Simulation summary

Crystal; System; Method; Mean Li bond length in the bulk-like region of a domain [Å]; l_av(Li), domain wall [Å]; Mean bond length of Li at the moving wall's transition state [Å]
180° polarization domain wall on (314̄0) in wurtzite-structure LiI; an IDB* with a kink every 3½ cells, whose step moves those kinks, at -3% biaxial strain across the polar axis; r²SCAN+rVV10; 2.723; 2.720; 2.714